K2AuSb (Cmcm)
functional: r2SCAN, of the electrons alone, at long wavelengths
linear birefringence: 0.736
index of refraction: 2.640

monoclinic RbNbOCl4 (C2, #5)
functional: r2SCAN, of the electrons alone, at long wavelengths
linear birefringence: 0.063
index of refraction: 1.837

matlockite (PbClF) (P4/nmm)
functional: HSE06, of the electrons alone, at long wavelengths
linear birefringence: 0.131
index of refraction: 2.026
experiment: refractive index = 2.1 (matlockite, at 589 nm)

hexagonal Ba3CaOCl6 (P63mc, #186)
functional: r2SCAN, of the electrons alone, at long wavelengths
linear birefringence: 0.015
index of refraction: 1.734